DFT (r2SCAN) run on orthorhombic Zn5Ag7Y in #44 finished: unscreened plasma energy of the conduction electrons = 5.36 eV, lowest of the three principal unscreened plasma energies = 5.16 eV, lowest plasmon excitation energy = 8.13 eV, plasmonic FOM (−Re ε/Im ε) at 633 nm = 1.4, solar absorptivity of the opaque material = 23 %, fraction of daylight transmitted by a 10-nm-thick film = 33 %
r²SCAN+rVV10 run on Sr2YbS3 in P-3m1 finished: unscreened plasma energy of the conduction electrons = 0.81 eV, lowest plasmon excitation energy = 12.02 eV, solar absorptivity of the opaque material = 85 %, fraction of daylight transmitted by a 10-nm-thick film = 87 %, spectral width of the indefinite-permittivity range = 0.00 eV, mean interband ε″ (800–2500 nm) = 2.8
DFT (r2SCAN) run on inverse perovskite InTi3N finished: unscreened plasma energy of the conduction electrons = 0.96 eV, solar absorptivity of the opaque material = 48 %, fraction of daylight transmitted by a 10-nm-thick film = 19 %, mean interband ε″ (800–2500 nm) = 32
DFT (r2SCAN) run on monoclinic Sn2GaBa2 in #12 finished: unscreened plasma energy of the conduction electrons = 1.56 eV, lowest of the three principal unscreened plasma energies = 1.15 eV, lowest plasmon excitation energy = 10.47 eV, solar absorptivity of the opaque material = 52 %, fraction of daylight transmitted by a 10-nm-thick film = 22 %, spectral width of the indefinite-permittivity range = 0.00 eV
DFT (r2SCAN) run on NbIr4Al5 in P4/mmm finished: unscreened plasma energy of the conduction electrons = 4.24 eV, lowest of the three principal unscreened plasma energies = 4.11 eV, lowest plasmon excitation energy = 23.07 eV, plasmonic FOM (−Re ε/Im ε) at 633 nm = 0.01, solar absorptivity of the opaque material = 46 %, fraction of daylight transmitted by a 10-nm-thick film = 29 %
DFT (r2SCAN) run on cubic RhNiSc2 in #225 finished: unscreened plasma energy of the conduction electrons = 5.81 eV, lowest plasmon excitation energy = 11.45 eV, plasmonic FOM (−Re ε/Im ε) at 633 nm = 0.38, solar absorptivity of the opaque material = 41 %, fraction of daylight transmitted by a 10-nm-thick film = 52 %, mean interband ε″ (800–2500 nm) = 20
DFT (r2SCAN) run on tetragonal ordered In0.2Ga0.4Al0.4 in #127 finished: unscreened plasma energy of the conduction electrons = 9.14 eV, lowest of the three principal unscreened plasma energies = 7.94 eV, lowest plasmon excitation energy = 13.40 eV, plasmonic FOM (−Re ε/Im ε) at 633 nm = 2.7, solar absorptivity of the opaque material = 10 %, fraction of daylight transmitted by a 10-nm-thick film = 9 %
DFT (r2SCAN) run on NaZn5 in P6/mmm finished: unscreened plasma energy of the conduction electrons = 6.42 eV, lowest of the three principal unscreened plasma energies = 6.00 eV, lowest plasmon excitation energy = 11.36 eV, plasmonic FOM (−Re ε/Im ε) at 633 nm = 1.4, solar absorptivity of the opaque material = 25 %, fraction of daylight transmitted by a 10-nm-thick film = 25 %
DFT (r2SCAN) run on hexagonal Ni7Cr in #187 finished: unscreened plasma energy of the conduction electrons = 3.80 eV, lowest of the three principal unscreened plasma energies = 3.30 eV, plasmonic FOM (−Re ε/Im ε) at 633 nm = 0.59, solar absorptivity of the opaque material = 31 %, fraction of daylight transmitted by a 10-nm-thick film = 22 %, spectral width of the indefinite-permittivity range = 0.00 eV
DFT (r2SCAN) run on orthorhombic ZrY3P4 in #65 finished: unscreened plasma energy of the conduction electrons = 4.04 eV, lowest of the three principal unscreened plasma energies = 3.97 eV, lowest plasmon excitation energy = 1.02 eV, spectral width of the transmission window above the plasmon = 0.00 eV, solar absorptivity of the opaque material = 61 %, fraction of daylight transmitted by a 10-nm-thick film = 37 %
DFT (r2SCAN) run on tetragonal Ir2VTa in #123 finished: unscreened plasma energy of the conduction electrons = 4.96 eV, lowest plasmon excitation energy = 14.07 eV, solar absorptivity of the opaque material = 42 %, fraction of daylight transmitted by a 10-nm-thick film = 18 %, mean interband ε″ (800–2500 nm) = 31
DFT (r2SCAN) run on tetragonal ordered Ni3Ge0.5Si0.5 in #123 finished: unscreened plasma energy of the conduction electrons = 1.96 eV, lowest plasmon excitation energy = 19.38 eV, plasmonic FOM (−Re ε/Im ε) at 633 nm = 0.48, solar absorptivity of the opaque material = 33 %, fraction of daylight transmitted by a 10-nm-thick film = 18 %, spectral width of the indefinite-permittivity range = 0.00 eV
DFT (r2SCAN) run on tetragonal CrMo4W5 in #123 finished: unscreened plasma energy of the conduction electrons = 6.11 eV, lowest of the three principal unscreened plasma energies = 5.69 eV, lowest plasmon excitation energy = 15.73 eV, solar absorptivity of the opaque material = 36 %, fraction of daylight transmitted by a 10-nm-thick film = 17 %, spectral width of the indefinite-permittivity range = 0.00 eV
DFT (r2SCAN) run on monoclinic AuScSb2 in #8 finished: unscreened plasma energy of the conduction electrons = 5.60 eV, lowest of the three principal unscreened plasma energies = 5.04 eV, lowest plasmon excitation energy = 15.30 eV, plasmonic FOM (−Re ε/Im ε) at 633 nm = 0.40, solar absorptivity of the opaque material = 36 %, fraction of daylight transmitted by a 10-nm-thick film = 24 %
DFT (r2SCAN) run on tetragonal IrRu3Sc4 in #139 finished: unscreened plasma energy of the conduction electrons = 6.93 eV, lowest of the three principal unscreened plasma energies = 6.72 eV, lowest plasmon excitation energy = 11.45 eV, solar absorptivity of the opaque material = 40 %, fraction of daylight transmitted by a 10-nm-thick film = 34 %, spectral width of the indefinite-permittivity range = 0.00 eV
DFT (r2SCAN) run on Y2Pt4AuGe3 in P-4m2 finished: unscreened plasma energy of the conduction electrons = 4.02 eV, lowest of the three principal unscreened plasma energies = 2.95 eV, lowest plasmon excitation energy = 15.56 eV, plasmonic FOM (−Re ε/Im ε) at 633 nm = 0.33, solar absorptivity of the opaque material = 43 %, fraction of daylight transmitted by a 10-nm-thick film = 40 %
DFT (r2SCAN) run on cubic GaMn3N in #221 finished: unscreened plasma energy of the conduction electrons = 4.51 eV, lowest plasmon excitation energy = 15.14 eV, solar absorptivity of the opaque material = 47 %, fraction of daylight transmitted by a 10-nm-thick film = 32 %, mean interband ε″ (800–2500 nm) = 20
DFT (r2SCAN) run on orthorhombic Zn2RuLa5 in #55 finished: unscreened plasma energy of the conduction electrons = 2.15 eV, lowest of the three principal unscreened plasma energies = 1.81 eV, lowest plasmon excitation energy = 11.10 eV, plasmonic FOM (−Re ε/Im ε) at 633 nm = 0.22, solar absorptivity of the opaque material = 39 %, fraction of daylight transmitted by a 10-nm-thick film = 23 %
DFT (r2SCAN) run on hexagonal TlZnDy in #194 finished: unscreened plasma energy of the conduction electrons = 3.70 eV, lowest of the three principal unscreened plasma energies = 2.55 eV, lowest plasmon excitation energy = 11.91 eV, plasmonic FOM (−Re ε/Im ε) at 633 nm = 0.18, solar absorptivity of the opaque material = 43 %, fraction of daylight transmitted by a 10-nm-thick film = 30 %
DFT (r2SCAN) run on tetragonal Ag4LaCaSi4 in #123 finished: unscreened plasma energy of the conduction electrons = 4.30 eV, lowest of the three principal unscreened plasma energies = 4.00 eV, lowest plasmon excitation energy = 13.88 eV, solar absorptivity of the opaque material = 47 %, fraction of daylight transmitted by a 10-nm-thick film = 33 %, spectral width of the indefinite-permittivity range = 0.00 eV
DFT (r2SCAN) run on tetragonal AlCrIr2 in #123 finished: unscreened plasma energy of the conduction electrons = 4.34 eV, lowest of the three principal unscreened plasma energies = 3.70 eV, lowest plasmon excitation energy = 17.80 eV, solar absorptivity of the opaque material = 42 %, fraction of daylight transmitted by a 10-nm-thick film = 19 %, spectral width of the indefinite-permittivity range = 0.00 eV
DFT (r2SCAN) run on tetragonal AuPd2Sb in #123 finished: unscreened plasma energy of the conduction electrons = 5.55 eV, lowest of the three principal unscreened plasma energies = 5.29 eV, lowest plasmon excitation energy = 13.01 eV, plasmonic FOM (−Re ε/Im ε) at 633 nm = 0.40, solar absorptivity of the opaque material = 36 %, fraction of daylight transmitted by a 10-nm-thick film = 24 %
DFT (r2SCAN) run on tetragonal In16Ni3Ca4 in #123 finished: unscreened plasma energy of the conduction electrons = 3.28 eV, lowest of the three principal unscreened plasma energies = 3.10 eV, lowest plasmon excitation energy = 11.85 eV, plasmonic FOM (−Re ε/Im ε) at 633 nm = 0.65, solar absorptivity of the opaque material = 29 %, fraction of daylight transmitted by a 10-nm-thick film = 17 %
DFT (r2SCAN) run on orthorhombic InZn2TiHf in #38 finished: unscreened plasma energy of the conduction electrons = 3.31 eV, lowest of the three principal unscreened plasma energies = 2.84 eV, lowest plasmon excitation energy = 14.85 eV, solar absorptivity of the opaque material = 46 %, fraction of daylight transmitted by a 10-nm-thick film = 25 %, spectral width of the indefinite-permittivity range = 0.00 eV
DFT (r2SCAN) run on Nb2VPd in P4/mmm finished: unscreened plasma energy of the conduction electrons = 5.19 eV, lowest of the three principal unscreened plasma energies = 5.13 eV, lowest plasmon excitation energy = 10.84 eV, plasmonic FOM (−Re ε/Im ε) at 633 nm = 0.15, solar absorptivity of the opaque material = 35 %, fraction of daylight transmitted by a 10-nm-thick film = 13 %
DFT (r2SCAN) run on La2ScSnC in P4/mmm finished: unscreened plasma energy of the conduction electrons = 2.81 eV, lowest of the three principal unscreened plasma energies = 2.69 eV, lowest plasmon excitation energy = 12.72 eV, solar absorptivity of the opaque material = 53 %, fraction of daylight transmitted by a 10-nm-thick film = 29 %, spectral width of the indefinite-permittivity range = 0.00 eV
DFT (r2SCAN) run on tetragonal Al2Cu2Zr in #139 finished: unscreened plasma energy of the conduction electrons = 5.17 eV, lowest of the three principal unscreened plasma energies = 4.61 eV, lowest plasmon excitation energy = 15.41 eV, solar absorptivity of the opaque material = 42 %, fraction of daylight transmitted by a 10-nm-thick film = 24 %, spectral width of the indefinite-permittivity range = 0.00 eV
r²SCAN+rVV10 run on Ba3Zn2Bi4 in C2/m finished: unscreened plasma energy of the conduction electrons = 2.23 eV, lowest of the three principal unscreened plasma energies = 1.34 eV, lowest plasmon excitation energy = 9.97 eV, solar absorptivity of the opaque material = 55 %, fraction of daylight transmitted by a 10-nm-thick film = 26 %, spectral width of the indefinite-permittivity range = 0.00 eV
DFT (r2SCAN) run on tetragonal AlCu7Ca2 in #115 finished: unscreened plasma energy of the conduction electrons = 5.64 eV, lowest of the three principal unscreened plasma energies = 5.03 eV, lowest plasmon excitation energy = 11.22 eV, plasmonic FOM (−Re ε/Im ε) at 633 nm = 1.8, solar absorptivity of the opaque material = 23 %, fraction of daylight transmitted by a 10-nm-thick film = 40 %
DFT (r2SCAN) run on Pd3Zn2In2 in C2/m finished: unscreened plasma energy of the conduction electrons = 6.78 eV, lowest of the three principal unscreened plasma energies = 5.88 eV, lowest plasmon excitation energy = 11.68 eV, plasmonic FOM (−Re ε/Im ε) at 633 nm = 1.0, solar absorptivity of the opaque material = 30 %, fraction of daylight transmitted by a 10-nm-thick film = 43 %
DFT (r2SCAN) run on Sc3Zr2Cu3 in Immm finished: unscreened plasma energy of the conduction electrons = 3.54 eV, lowest of the three principal unscreened plasma energies = 2.81 eV, lowest plasmon excitation energy = 14.03 eV, plasmonic FOM (−Re ε/Im ε) at 633 nm = 0.22, solar absorptivity of the opaque material = 41 %, fraction of daylight transmitted by a 10-nm-thick film = 30 %
DFT (r2SCAN) run on orthorhombic Ru5V2Ge in #55 finished: unscreened plasma energy of the conduction electrons = 2.81 eV, lowest of the three principal unscreened plasma energies = 2.30 eV, solar absorptivity of the opaque material = 35 %, fraction of daylight transmitted by a 10-nm-thick film = 7 %, spectral width of the indefinite-permittivity range = 0.00 eV, mean interband ε″ (800–2500 nm) = 47